First-principles data

SiH2Cl2 on unpassivated NiO(100), not dissociated, surface concentration 0.73E14 cm-2 / RPBE-D3//r2SCAN+rVV10 (remark: not checked against measurements; no Hubbard U) / adsorbate binding energy Eb (more negative = stronger binding): -1.48 eV
Al(CH3)3 adsorbed on Al/Cu-terminated η2-CuAl(001) (axes b < c < a) / optB88-vdW//rev-vdW-DF2 (remark: the same calculation in rev-vdW-DF2 missed its lab check) / adsorption energy ΔE_ads (exothermic negative): -1.26 eV / reaction energy of formation from solid aluminum, gaseous CH4 and gaseous H2: 0.56 eV
SiMe3(NMe2) adsorbed on GaN(0001), with H on three in four of the top Ga atoms, coverage 0.95 per nm², intact / rev-vdW-DF2//r2SCAN+rVV10 (remark: not checked against measurements; the slab has an unscreened polarization field) / adsorbate binding energy Eb (more negative = stronger binding): -0.88 eV
Rh(acac)(CO)2 adsorbed on Rh(111) precovered with 5.1 C2H5 per nm², 1.57 nm² cell, acac: acetylacetonate / RPBE//rev-vdW-DF2 (remark: the same calculation in rev-vdW-DF2 missed its lab check on clean surfaces) / adsorption energy ΔE_ads (exothermic negative): 1.46 eV / adsorption energy relative to that on the clean surface (positive = destabilized): 2.14 eV
WF6 adsorbed on amorphous Si3N4 with 4.3 F and 4.3 NH per nm², coverage 0.86 per nm², intact / RPBE-D3//r2SCAN+rVV10 (remark: not checked against measurements; one small patch, and a learned potential made the glass; the surface is metastable, as it has a lower form; at best metastable, as a reacted form is lower in r2SCAN+rVV10) / adsorbate binding energy Eb (more negative = stronger binding): -0.14 eV
adsorbed SiH3CH3 on Si-terminated TaSi2(10-12) carrying 15.7 pre-adsorbed F per nm², lateral cell area: 1.53 nm² / RPBE//rev-vdW-DF2 (remark: the same calculation in rev-vdW-DF2 missed its lab check on clean surfaces; the surface itself rearranges; the layer rearranges into a lower form than its reference; the layer has a lower arrangement that the search missed; the search may have missed a lower arrangement of the layer; may include a further rebuilding of the surface) / adsorption energy ΔE_ads (exothermic negative): 0.73 eV
aniline adsorbed on AlN(10-10), with one NH2 on each top Al and one H on each top N, coverage 1.08 per nm², intact / rev-vdW-DF2//r2SCAN+rVV10 (remark: not checked against measurements) / adsorbate binding energy Eb (more negative = stronger binding): -0.57 eV
NH3 on CO-precovered Ir(111) (7.8 CO/nm²), lateral cell area: 1.03 nm² / rev-vdW-DF2 (remark: this method missed its lab check on clean surfaces) / adsorption energy ΔE_ads (exothermic negative): -0.91 eV / adsorption energy relative to that on the clean surface (positive = destabilized): 0.39 eV
SiH2I2 adsorbed on Si-terminated Mo3Si(110) precovered with 3.7 PF3 per nm², 1.35 nm² cell / r2SCAN+rVV10//rev-vdW-DF2 (remark: the same calculation in rev-vdW-DF2 missed its lab check on clean surfaces; the layer rearranges into a higher form than its reference, and a lower one may exist) / adsorption energy ΔE_ads (exothermic negative): -0.97 eV
SiHCl3* on rutile SnO2(110) fluorinated with 4.7 on-top and 4.7 bridging F per nm², not dissociated, surface concentration 0.78E14 cm-2 / ωB97M-V//r2SCAN+rVV10 (remark: not checked against measurements; depends on the slab's thickness; at best metastable, as a reacted form is lower in r2SCAN+rVV10) / adsorbate binding energy Eb (more negative = stronger binding): -0.43 eV
SiH3Cl adsorbed on bare monoclinic ZrO2(-111), coverage 0.75 per nm², intact / rev-vdW-DF2//r2SCAN+rVV10 (remark: not checked against measurements; at best metastable, as a reacted form is lower in r2SCAN+rVV10) / adsorbate binding energy Eb (more negative = stronger binding): -0.80 eV
O2 on alpha-cristobalite SiO2(101) bearing 4.9 surface OCH3 groups per nm², not dissociated, surface concentration 0.61E14 cm-2 / RPBE-D3//r2SCAN+rVV10 (remark: not checked against measurements; at best metastable, as a reacted form is lower in r2SCAN+rVV10) / adsorbate binding energy Eb (more negative = stronger binding): -0.06 eV